{"compound": "HfZr3NbN5", "space_group": "Imm2", "method": "SevenNet-l3i5 (machine-learned potential)", "VRH shear modulus G [GPa]": 111.4, "VRH-averaged elastic modulus E [GPa]": 293.0, "Hill-averaged Poisson ratio": 0.315, "longitudinal acoustic velocity (polycrystalline average) [km/s]": 6.933, "transverse acoustic velocity vT in polycrystalline form [km/s]": 3.602, "Debye temperature (elastic) [K]": 525.7}
{"compound": "Ta4NbC4", "space_group": "I4/m", "method": "PET-OMat-S (machine-learned potential)", "VRH shear modulus G [GPa]": 161.5, "VRH-averaged elastic modulus E [GPa]": 405.5, "elastic modulus C11 [GPa]": 505.2, "elastic modulus C12 [GPa]": 172.7, "elastic modulus C13 [GPa]": 137.5, "elastic modulus C33 [GPa]": 585.3}
{"compound": "FePdNi3", "space_group": "P-1", "method": "EAM (force field)", "VRH shear modulus G [GPa]": 50.11, "VRH-averaged elastic modulus E [GPa]": 135.0, "Hill-averaged Poisson ratio": 0.347, "longitudinal acoustic velocity (polycrystalline average) [km/s]": 4.771, "transverse acoustic velocity vT in polycrystalline form [km/s]": 2.309, "Debye temperature (elastic) [K]": 337.9}
{"compound": "Sc2Se3", "space_group": "R-3c", "method": "SevenNet-l3i5+D3(BJ) (machine-learned potential)", "VRH shear modulus G [GPa]": 23.72, "VRH-averaged elastic modulus E [GPa]": 64.21, "elastic modulus C11 [GPa]": 101.6, "elastic modulus C12 [GPa]": 57.58, "elastic modulus C13 [GPa]": 58.78, "elastic modulus C33 [GPa]": 105.3}
{"compound": "LaFe2AlO6", "space_group": "Imm2", "method": "CHGNet 0.3.0 (machine-learned potential)", "VRH shear modulus G [GPa]": 44.89, "VRH-averaged elastic modulus E [GPa]": 122.9, "Hill-averaged Poisson ratio": 0.369, "longitudinal acoustic velocity (polycrystalline average) [km/s]": 6.270, "transverse acoustic velocity vT in polycrystalline form [km/s]": 2.860, "Debye temperature (elastic) [K]": 427.7}
{"compound": "Fe2PtPdNi2", "space_group": "P4/mmm", "method": "PET-OMat-S (machine-learned potential)", "VRH shear modulus G [GPa]": 75.94, "VRH-averaged elastic modulus E [GPa]": 196.6, "elastic modulus C11 [GPa]": 291.8, "elastic modulus C12 [GPa]": 65.39, "elastic modulus C13 [GPa]": 125.3, "elastic modulus C33 [GPa]": 216.7}
{"compound": "InGa2As2Sb", "space_group": "Imm2", "method": "PET-MAD-S 1.6 (machine-learned potential)", "VRH shear modulus G [GPa]": 31.03, "VRH-averaged elastic modulus E [GPa]": 78.18, "Hill-averaged Poisson ratio": 0.260, "hardness (Vickers, empirical estimate) [GPa]": 4.685, "longitudinal acoustic velocity (polycrystalline average) [km/s]": 4.171, "transverse acoustic velocity vT in polycrystalline form [km/s]": 2.376}
{"compound": "Y2RuFe3", "space_group": "P63/mmc", "method": "r²SCAN", "remark": "doubtful", "VRH shear modulus G [GPa]": 41.58, "VRH-averaged elastic modulus E [GPa]": 110.8, "elastic modulus C11 [GPa]": 163.9, "elastic modulus C12 [GPa]": 79.16, "elastic modulus C13 [GPa]": 78.15, "elastic modulus C33 [GPa]": 194.6}
{"compound": "Ba2N2Cl", "space_group": "C2/c", "method": "PET-MAD-S 1.6 (machine-learned potential)", "VRH shear modulus G [GPa]": 22.36, "VRH-averaged elastic modulus E [GPa]": 56.01, "highest zone-center phonon frequency of the computed cell [cm⁻¹]": 1341, "Hill-averaged Poisson ratio": 0.253, "longitudinal acoustic velocity (polycrystalline average) [km/s]": 3.806, "transverse acoustic velocity vT in polycrystalline form [km/s]": 2.190}
{"compound": "TiRuPtSn", "space_group": "Imm2", "method": "GGA-PBEsol", "VRH shear modulus G [GPa]": 77.47, "VRH-averaged elastic modulus E [GPa]": 207.2, "Hill-averaged Poisson ratio": 0.338, "longitudinal acoustic velocity (polycrystalline average) [km/s]": 5.068, "transverse acoustic velocity vT in polycrystalline form [km/s]": 2.510, "Debye temperature (elastic) [K]": 335.5}
{"compound": "AsSeCl", "space_group": "P21/m", "method": "MACE-MPA-0+D3(BJ) (machine-learned potential)", "VRH shear modulus G [GPa]": 8.45, "VRH-averaged elastic modulus E [GPa]": 22.30, "Hill-averaged Poisson ratio": 0.319}
{"compound": "HgPb3Te4", "space_group": "Pm-3m", "method": "r²SCAN", "VRH shear modulus G [GPa]": 20.76, "VRH-averaged elastic modulus E [GPa]": 53.53, "Hill-averaged Poisson ratio": 0.289, "longitudinal acoustic velocity (polycrystalline average) [km/s]": 2.907, "transverse acoustic velocity vT in polycrystalline form [km/s]": 1.582, "Debye temperature (elastic) [K]": 163.2}